Simulation summary

Formula  Case  Functional  Remark  Charge state stable throughout the band gap of In0.5Ga0.5As [e]
an As vacancy with added N near the interface of Al2O3 on As-terminated In0.5Ga0.5As(001)  1.1 Å into the In0.5Ga0.5As from interface 1, the upper As-terminated (001) face of In0.5Ga0.5As against Al2O3  HSE  one site in one model; shallow levels aren't counted  0.00